Simulation summary

With r²SCAN+D3(BJ), we obtain for Au1 I4 K5 (#139) a volume of 41.9 Å³/atom.

Calculations on C6 Hf1 Ta3 V2 (#99) with optB88-vdW yield a volume of 10.8 Å³/atom.

Calculations on B2 Ga1 P3 (#156) with HSE yield a volume of 14.3 Å³/atom.

Calculations on Al2 Cu1 La1 Zn1 (#119) with r²SCAN+D4 yield a volume of 19.3 Å³/atom.

Calculations on Ge1 Si5 Sn4 (#44) with HSE yield a volume of 25.8 Å³/atom.

Calculations on Ir1 La1 Ni1 (#187) with r²SCAN yield a volume of 20.4 Å³/atom.

Calculations on 1T-zirconium disulfide (#164) with r²SCAN+D3(BJ) (remark: doubtful: two programs disagree under rev-vdW-DF2) yield a volume of 22.7 Å³/atom.

With mBEEF, we obtain for Ta1 Ti1 W2 (#225) a volume of 15.9 Å³/atom.

Calculations on Ba$_2$AlTaO$_6$ (barium aluminum tantalate) (#225) ([001] axis strained uniaxially by +1.5%) with PET-OMAD-S+D3(BJ) (machine-learned potential) yield a volume of 12.4 Å³/atom.

Calculations on Al1 P3 Si1 Sr1 (#4) with GGA-PBEsol yield a volume of 23.1 Å³/atom.

Calculations on Al1 As1 Ga3 Sb3 (#8) with DFT-LDA yield a volume of 26.4 Å³/atom.

With DFT-LDA, we obtain for Ag1 Al2 Y1 Zn1 (#107) a volume of 18.2 Å³/atom.